We ran rev-vdW-DF2//r²SCAN+rVV10 on the reaction O-H* + SiMe3(NMe2) → O-SiMe3* + HNMe2 (first ligand exchange) on hydroxylated monoclinic HfO2(-111), with 2.3 terminal OH, 2.3 bridging OH and 2.3 H2O per nm² (1.31 nm² cell) (remark: r2SCAN+rVV10 missed its lab check on barriers; a higher saddle may lie on the way; a lower path may exist; the by-product is still bonded) and found that its reverse activation energy relative to the adsorbed products is 0.06 eV.
We ran r²SCAN+rVV10 on the ligand transfer F* + BCl3 → Cl* + BFCl2, which hands Cl to a top Al atom (originally bonded to 4 F and 2 O) on amorphous AlOF model (1.39 nm² cell) (remark: not checked against measurements; one site of one small amorphous model; the starting site has a lower form) and found that its reactant adsorption energy before reaction (negative means binding) is -0.63 eV, its energy of reaction between the separated reactants and the separated products is -0.27 eV, its reaction energy from the separated reactants to the adsorbed products, before desorption is -0.94 eV and its desorption energy of the product molecule is 0.67 eV.
When the gas-phase reaction AuCl(vtms) → AuCl + SiMe3(vinyl) (vtms: vinyltrimethylsilane) is calculated with r²SCAN-D4//PBE0-D3(BJ) (remark: this method missed its lab check), the ΔH_diss(298 K) of the bond is 232.5 kJ mol⁻¹.
When a regular Si-O bond near the interface of amorphous La2O3 on amorphous SiO2 (2.7 Å into the amorphous SiO2 from interface 1, total charge 0, reaction: Si-O + H2O → Si-OH + H-O) is calculated with RPBE (remark: one path at one site in one model; not checked against measurements), the IS energy referenced to the separated reactants, neutral site and gas-phase H2O is 1.39 eV and the energy of the reaction-path end point relative to the neutral site and H2O at infinite separation is -0.01 eV.
We ran r2SCAN meta-GGA on ruthenium aluminide (space group Pm-3m) (in tension along [211], other stresses relaxed) (remark: run without spin, though a magnetic state lies lower at the highest stress) and found that its σ_true at 1% tensile strain is 2.96 GPa, its σ_true at 2.5% tensile strain is 7.03 GPa, its σ_true at 5% tensile strain is 12.9 GPa, its σ_true at 7.5% tensile strain is 17.7 GPa, its σ_true at 10% tensile strain is 21.5 GPa and its σ_true at 12.5% tensile strain is 24.3 GPa.
We ran DFT (PBEsol) on SZO (space group Pnma) and found that its total (electronic + ionic) dielectric constant (at 0 K) is 37.
We ran r²SCAN+rVV10 on the reaction C2H5O* + H2 → EtOH + H* at a full inhibitor layer of ethanol (bound by EtOH → C2H5O* + ½ H2; 5.7 per nm²) on pristine Ru(0001) (1.57 nm² cell) (remark: this method missed its lab check on layers' densities and losses) and found that its E(adsorbed products) − E(separated reactants) is -0.86 eV, its E(separated products) − E(separated reactants) is -0.02 eV and its desorption energy E_des of the gas-phase product is 0.85 eV.
We ran DFT-LDA on perovskite-structured LaAlO3 ((001) film at -3% biaxial strain, space group I4/mcm, pseudocubic axes a ≤ b, single domain at 0 K and fixed strain) (remark: not checked against measurements) and found that its effective dielectric constant perpendicular to the film plane over a ±1 MV/cm field range is 28.1, its induced polarization along the film normal at E = 1 MV/cm is 2.40 μC cm⁻² and its stored energy density at an out-of-plane field of 1 MV/cm is 1.20 J/cm³.
When HF attack on a GeH2(OH)-SnH3 cluster representing GeSn with Ge–Sn bond rupture in aqueous medium (3 further explicit waters, etchant at 1 mol/L, an alternative to the lowest path found, associative path) is calculated with ωB97M-V/C-PCM//B3LYP-D4 (remark: this method missed its lab check; rough, as a constrained structure stands in for a saddle), the effective activation Gibbs energy at 25 °C (maximum rise above the lowest preceding minimum, reactants included) is 127.5 kJ mol⁻¹.
When an H interstitial near where pseudomorphic Al0.5Ga0.5N meets the (0001) face of GaN (5.3 Å into the GaN from interface 1, the Ga face, (0001), of GaN against Al0.5Ga0.5N, bonded to 1 N at charge +1, bonded to 3 Ga at charge -1) is calculated with HSE06 hybrid DFT (remark: one site in one model; a metastable level; this method missed its lab check), the defect transition level (0/-1) above EV of GaN is 2.02 eV, the distance below the GaN CBM of the Fermi level at which charge states 0 and -1 have equal formation energy is 1.19 eV, the defect transition level (0/-1) above EV of Al0.5Ga0.5N is 2.48 eV and the distance below the Al0.5Ga0.5N CBM of the Fermi level at which charge states 0 and -1 have equal formation energy is 1.67 eV.
We ran rev-vdW-DF2 on the reaction Ti(N(CH3)2)2(NH)* → Ti(N(CH3)2)2N* + H* on N/Ti-terminated TiN(100) (remark: this method missed its lab check) and found that its activation energy from the adsorbed reactant is 1.14 eV.
We ran ωB97M-V//ωB97X-D3(BJ) on H loss from SbH2⁺ to give SbH⁺ in the gas phase (remark: not checked against measurements) and found that its reaction energy for dissociation at 0 K is 2.57 eV.
When titanium aluminide (space group P4/mmm) is calculated with RPBE on rescaled r²SCAN geometries, the bulk DOS at the Fermi level is 0.905 states/(eV atom).
When an O-vacancy complex with 2 N in place of 2 neighboring O, near the interface between amorphous HfO2 and the amorphous In2O3 beneath it (2.4 Å into the amorphous In2O3 from interface 1) is calculated with HISS (remark: one site in one model; a metastable level in HSE06; the glass itself may hold the carrier; a nearby site is lower; a lower state of another sort isn't counted; the same calculation in HSE06 missed its lab check), the Fermi level above the amorphous In2O3 VBM at which charge states +2 and +1 have equal formation energy is 2.34 eV.
We ran r²SCAN+rVV10//rev-vdW-DF2 on CHCHCCCHCHCC* on Al/Ir-terminated IrAl(110) (remark: the same calculation in rev-vdW-DF2 missed its lab check) and found that its formation energy referenced to gas-phase CH4 and H2 is 11.11 eV.
We ran r²SCAN+rVV10 on the reaction O-H* + Hf(NEtMe)4 → O-Hf(NEtMe)3* + HNEtMe (first ligand exchange) on hydroxylated (0001) surface of α-Al2O3 with a bridging OH density of 15.3 nm⁻² (1.37 nm² cell) (remark: this method missed its lab check on barriers; includes a rearrangement after desorption) and found that its max(Ej − Ei) over all states i and later states j of the reaction path, including the desorbed state is 0.48 eV.